DFT results

- intermetallic PuFe2 [No. 194]: HSE12s (remark: doubtful: the cells may be in different spin or electronic states, so their differences needn't come from the stated change) density of electronic states g(E) within roughly 0.4 eV on either side of the Fermi level 0.791 states/eV per atom
- intermetallic Pt3In2 [No. 194], -3% axial strain in the [1-100] direction: MS1 (remark: doubtful) density of electronic states g(E) within roughly 0.4 eV on either side of the Fermi level 0.230 states/eV per atom
- intermetallic Ti4NbW3Cu4 [No. 2]: DFT-PBEsol density of electronic states g(E) within roughly 0.4 eV on either side of the Fermi level 0.665 states/eV per atom, maximum zone-centre vibrational frequency of the computational cell 289.5 cm⁻¹, energy difference ΔE with respect to the I4mm ordered configuration 1.195 meV/atom
- nickel germanide NiGe2 [No. 64], strained +2.25% in shear between [100] and [010]: DFT-r2SCAN density of electronic states g(E) within roughly 0.4 eV on either side of the Fermi level 0.353 states/eV per atom, strain energy E_s 0.846 meV/atom, τ_shear 0.813 GPa
- Hf2SeS [P-3m1], on the lattice of Ti2SeS: SOGGA density of electronic states g(E) within roughly 0.4 eV on either side of the Fermi level 0.395 states/eV per atom
- cobalt gallium germanide CoGaGe [No. 62], -2.25% (001) biaxial strain, out-of-plane dimension fixed: BEEF-vdW density of electronic states g(E) within roughly 0.4 eV on either side of the Fermi level 0.623 states/eV per atom, strain energy E_s 11.19 meV/atom, mean biaxial stress (tension positive) -5.189 GPa
- intermetallic Hf3Cr2In3 [No. 71], spin-polarized, FM: optB88-vdW density of electronic states g(E) within roughly 0.4 eV on either side of the Fermi level 0.889 states/eV per atom, spin polarization ratio near the Fermi energy -17.96 %, largest atomic spin magnetic moment 2.041 Bohr magnetons
- tantalum niobium carbide TaNbC2 [No. 6]: DFT-r2SCAN density of electronic states g(E) within roughly 0.4 eV on either side of the Fermi level 0.325 states/eV per atom, energy difference ΔE with respect to the P2/m ordered configuration 1.214 meV/atom
- niobium silicide Nb5Si3 [No. 140]: DFT-HSE06 density of electronic states g(E) within roughly 0.4 eV on either side of the Fermi level 0.332 states/eV per atom
- intermetallic Ta4IrAu3Al4 [No. 38], under 10 GPa pressure: TASK density of electronic states g(E) within roughly 0.4 eV on either side of the Fermi level 0.429 states/eV per atom
- zirconium vanadium tungsten nitride ZrV2WN2 [No. 119]: DFT-r2SCAN density of electronic states g(E) within roughly 0.4 eV on either side of the Fermi level 0.474 states/eV per atom, energy difference ΔE with respect to the P4mm ordered configuration -91.63 meV/atom
- intermetallic Hf4Ta4MnRu7 [No. 215]: OFR2 density of electronic states g(E) within roughly 0.4 eV on either side of the Fermi level 0.786 states/eV per atom